Simulation summary

A neutral Sn-on-Hf antisite (next to 5 Se and 1 Te) in Hf2SnSe5Te (Cm) (27-atom cell, from the pure elements) was studied in rVV10, where its formation energy equals 2.99 eV.
Within HSE06, the neutral silicon vacancy in GeSi4C4Sn (I-4) (supercell size: 40 atoms, reference: pure elements) is found to have a formation energy of 3.91 eV.
The neutral nickel vacancy in Hf4NiAl (P4/mcc) (supercell size: 24 atoms, reference: pure elements) was studied in r2SCAN+rVV10, where its formation energy equals 2.39 eV.
Within MACE-MPA-0 (machine-learned potential), the neutral nickel vacancy (next to 4 Fe, 4 Mn and 4 Ni) in MnFe3Ni4 (P2/m) (supercell size: 32 atoms, reference: pure elements) is found to have a formation energy of 1.87 eV.
Within TM, the neutral indium vacancy in InBPAs (Pmm2) (supercell size: 32 atoms, reference: pure elements) (remark: doubtful: it includes the strain energy of another functional's geometry) is found to have a formation energy of 0.07 eV.
Within optPBE-vdW, a neutral native selenium interstitial in MnCr2Se4 (P-1) (supercell size: 28 atoms, reference: pure elements) (remark: doubtful: it includes the strain energy of another functional's geometry) is found to have a formation energy of 3.64 eV.
Within r²SCAN, the neutral hydrogen interstitial in Zr3Ru2Si4 (C2/m) (supercell size: 27 atoms, reference: pure elements) is found to have a formation energy of 0.21 eV.
A neutral Sb vacancy (next to 2 Al and 2 Ga) in GaAl3Sb4 (Amm2) (32-atom cell, from the pure elements) was studied in PBEsol, where its formation energy equals 3.10 eV.
A neutral antimony antisite on the aluminum site (site 2 of 3) in In2Ga2Al3Sb7 (P1) (supercell size: 28 atoms, reference: pure elements) was studied in r2SCAN+D3(BJ)-ATM (remark: doubtful: it includes the strain energy of another functional's geometry), where its formation energy equals 1.90 eV.
The neutral carbon vacancy (site 4 of 5) in NbSi4C5 (R3m) (supercell size: 40 atoms, reference: pure elements) was studied in r²SCAN, where its formation energy equals 1.99 eV.
The neutral magnesium vacancy (6-fold site) in Mg4TiSiO8 (C2/m) (supercell size: 28 atoms, reference: pure elements) was studied in HSE06 (remark: doubtful: it includes the strain energy of another functional's geometry), where its formation energy equals 9.30 eV.
Within HSE06, the neutral strontium vacancy in Sr2Fe2OSe2F2 (I4/mmm) (supercell size: 36 atoms, reference: pure elements) (remark: doubtful: it includes the strain energy of another functional's geometry) is found to have a formation energy of 6.72 eV.
Within r²SCAN, a neutral magnesium antisite on the copper site in MgYNiCu (F-43m) (supercell size: 32 atoms, reference: pure elements) is found to have a formation energy of 0.59 eV.
Within PBEsol, the neutral gallium vacancy in Zr3Ru4Ga (P4/mmm) (supercell size: 32 atoms, reference: pure elements) is found to have a formation energy of 3.45 eV.
Within HSE06, the neutral germanium vacancy (site 3 of 3) in Y2Pt3PdGe4 (P-4m2) (supercell size: 30 atoms, reference: pure elements) (remark: doubtful: it includes the strain energy of another functional's geometry) is found to have a formation energy of 2.35 eV.
Within HSE06, a neutral Mo-on-Ag antisite (site 1 of 2) in Mo12PtAg2Al (P2/m) (32-atom cell, from the pure elements) (remark: doubtful: it includes the strain energy of another functional's geometry) is found to have a formation energy of -1.59 eV.
The neutral hydrogen interstitial in Pt2S2SeTe (P3m1) (supercell size: 36 atoms, reference: pure elements) was studied in PET-OMAD-S (machine-learned potential) (remark: doubtful: it includes the strain energy of another functional's geometry), where its formation energy equals 0.19 eV.
A neutral native carbon interstitial in HfTa2C2 (Immm) (supercell size: 35 atoms, reference: pure elements) was studied in rev-vdW-DF2 (remark: doubtful: it includes the strain energy of another functional's geometry), where its formation energy equals -1.61 eV.
A neutral In vacancy (site 2 of 7) in In7GaSe7S (Pm) (32-atom cell, from the pure elements) was studied in HSE06+D3(BJ) (remark: doubtful: it includes the strain energy of another functional's geometry), where its formation energy equals 3.23 eV.
The neutral calcium vacancy (5-fold site) in Ca5P3H (P63/mcm) (supercell size: 36 atoms, reference: pure elements) was studied in PBEsol, where its formation energy equals 3.76 eV.
A neutral Li interstitial in Al3P2As (Pm) (48-atom cell, from the pure elements) was studied in PBEsol (remark: doubtful: the k-mesh, or the interpolation on it, may be too coarse), where its formation energy equals 0.02 eV.
A neutral C interstitial in Ca2Ir3ZnGa4 (P-4m2) (30-atom cell, from the pure elements) was studied in HSE06 (remark: doubtful: it includes the strain energy of another functional's geometry), where its formation energy equals 1.84 eV.
Within r²SCAN, the neutral chlorine vacancy in Tl2TiFCl4 (P4/mmm) (supercell size: 32 atoms, reference: pure elements) (remark: doubtful) is found to have a formation energy of 3.25 eV.
A neutral sulfur antisite on the selenium site in MoVS3Se (Pmm2) (supercell size: 24 atoms, reference: pure elements) was studied in HSE06+D3(BJ) (remark: doubtful: it includes the strain energy of another functional's geometry), where its formation energy equals -0.49 eV.
A neutral arsenic antisite on the gallium site (site 2 of 2) in In6Ga2As7Sb (Cm) (supercell size: 48 atoms, reference: pure elements) was studied in LDA (remark: doubtful: it includes the strain energy of another functional's geometry), where its formation energy equals 1.58 eV.
The neutral antimony vacancy in double perovskite Cs2NaSbCl6 (Fm-3m) (supercell size: 40 atoms, reference: pure elements) was studied in AM05 (remark: doubtful: it includes the strain energy of another functional's geometry), where its formation energy equals 4.95 eV.
A neutral lanthanum antisite on the yttrium site in La2YNi (Pnma) (supercell size: 32 atoms, reference: pure elements) was studied in r²SCAN, where its formation energy equals -0.01 eV.
Within PBEsol, a neutral yttrium antisite on the platinum site in Y2Pt2Bi (P4/mbm) (supercell size: 30 atoms, reference: pure elements) (remark: doubtful) is found to have a formation energy of 2.62 eV.
A neutral zinc antisite on the zirconium site in ScZrZn2 (P4/mmm) (supercell size: 32 atoms, reference: pure elements) was studied in r2SCAN+SOC (remark: doubtful: it includes the strain energy of another functional's geometry), where its formation energy equals 0.68 eV.
Within SG4, a neutral native sulfur interstitial in Mg2STe (I-42d) (supercell size: 32 atoms, reference: pure elements) is found to have a formation energy of 0.55 eV.
Within optB86b-vdW, the neutral oxygen vacancy (site 3 of 3) in B-tantalum pentoxide (Ta-rich environment, 28 atoms per supercell) (remark: doubtful: it includes the strain energy of another functional's geometry) is found to have a formation energy of 2.41 eV.
The neutral cadmium vacancy (site 7 of 7) in Cd7Se6Te (R3m) (supercell size: 42 atoms, reference: pure elements) was studied in WC (remark: doubtful: it includes the strain energy of another functional's geometry), where its formation energy equals 3.32 eV.